Within HSE06 ΔSCF on r²SCAN+rVV10 geometries, an O atom (in C4H12NO3Si; bonded to O and Si) of the adsorbed product of the step O-SiH2(NHtBu)* + O3 → O-SiH(NHtBu)(OOOH)* (earlier: SiH2(NHtBu)2 binds at O-H and loses NHtBu as tBuNH2) on hydroxylated α-cristobalite SiO₂(101) (single silanols, 4.9 OH/nm²) (adsorbed at a surface density of 0.61 × 10¹⁴ per cm²) (remark: its lab check passed, but had no case like this; the product may have lower forms; less sure, as electrons probably drifted into a level that the hole pulls down) is found to have a core-level O 1s binding energy (from the vacuum level of the adsorbate-free surface, calibrated to one measured line) of 538.91 eV and a core-level O 1s binding-energy shift (relative to the substrate's own line) of 0.96 eV.